Formula & Symmetry & Case & Functional & Result \\
\hline
ZrCoSi & Pnma & - & DFT (r2SCAN) & elongation of the equilibrium shape 1.11; flatness of the equilibrium shape 1.05; share of the equilibrium shape on its main form of face 27 %; mean surface energy of the equilibrium shape 2.14 J/m²; formation energy of a 5 nm particle -0.564 eV per atom; sphericity of the equilibrium shape 0.95 \\
Y3InO6 & No. 73 & - & r²SCAN+rVV10 & magnetic moment 0.00 μB/atom \\
Ga2(SO4)(TeO3)(OH)2 & P21/m & - & r²SCAN+D4 & bulk modulus 59 GPa \\
K2ZnSe2 & No. 72 & - & DFT (r2SCAN) & volume 29.4 Å³/atom \\
Cu2ZnSnSe2S2 & No. 42 & - & r²SCAN+rVV10 & volume 21.1 Å³/atom \\
Pt2Bi3Sb & No. 4 & - & r²SCAN+rVV10 & density 12.74 g/cm³; energy above competing phases 13 meV/atom; cohesive energy 4.11 eV/atom; states at Fermi level 0.23 per eV per atom \\
HgAl2S2 & R-3m & - & vdW-DF3-opt2 & volume 24.2 Å³/atom \\
Li4SrCu2 (061) & No. 65 & - & DFT (r2SCAN) & surface energy 0.61 J/m2 \\
BaNb7O9 & No. 123 & face: (1 0 0) & DFT (r2SCAN) & surface energy of the lowest termination of (100) 0.84 J/m²; work function of the lowest termination of (100) 2.46 eV \\
TiGe4O10 (112) & No. 2 & - & DFT (r2SCAN) & surface energy 0.90 J/m2 \\
MgHgZn2Se4 & No. 121 & - & DFT (r2SCAN) & formation energy -0.84 eV/atom \\
Pt15AgSi8 & No. 119 & - & DFT (r2SCAN) & bulk modulus 217 GPa \\
InTeS (110) & No. 14 & - & band alignment in G0W0 (on r²SCAN's bands) & ionisation energy by G0W0 5.75 eV; electron affinity by G0W0 at the most stable face 5.05 eV \\
zircon-type CeSiO4 (100) & - & - & DFT (r2SCAN) & adsorption energy of H on an anion -1.29 eV \\
Gd3CuO6 (1-10) & No. 2 & - & r²SCAN+U+rVV10 & surface energy 1.10 J/m2 \\
Nb5Se2S2 & C2/m & - & r²SCAN+rVV10 & shear modulus 67 GPa; Young's modulus 173 GPa \\
Pd7InGe2 (102) & No. 139 & - & DFT (r2SCAN) & surface energy 1.33 J/m2 \\
Zn(N3)2 & No. 14 & Ge substitutional on N (Ge_N) & the study of a defect (r²SCAN+rVV10, against HSE06's band edges) & defect's formation energy in mid-gap, under the growth that favours it 3.55 eV \\
InGaAsP & R3m & - & r²SCAN+rVV10 & density 5.03 g/cm³; energy above competing phases 88 meV/atom; cohesive energy 3.42 eV/atom \\
N2S3O (021) & No. 9 & - & r²SCAN+rVV10 & surface energy 0.19 J/m2 \\
Ag2HgSiSe4 & No. 121 & interstitial Co atom (Co_i) & r²SCAN+rVV10, against HSE06's band edges & defect's donor level, below the conduction-band bottom 0.05 eV; defect's deepest level, from the nearer band edge 0.40 eV \\
Li5BiO5 & No. 12 & - & DFT (r2SCAN) & magnetic moment 0.00 μB/atom \\
Ca6Sn2O & No. 225 & - & G0W0 with spin-orbit coupling & theoretical band gap 0.81 eV \\
NdMgNi4H4 & No. 31 & - & DFT (r2SCAN) & density 6.74 g/cm³; energy above competing phases 78 meV/atom; states at Fermi level 0.20 per eV per atom \\